First-principles data

Q: What does HSE06 give for Mn_Ge in diamond-cubic Ge (space group Fd-3m, #227)?
A: The distance from the Mn atom to its nearest neighbour, Ge (charge 0) is 2.47 Å, the displacement of the Mn atom from the lattice site (charge 0) is 0.07 Å, the distance from the Mn atom to its nearest neighbour, Ge (charge -1) is 2.45 Å, the displacement of the Mn atom from the lattice site (charge -1) is 0.09 Å, the distance from the Mn atom to its nearest neighbour, Ge (charge -2) is 2.42 Å and the displacement of the Mn atom from the lattice site (charge -2) is 0.13 Å.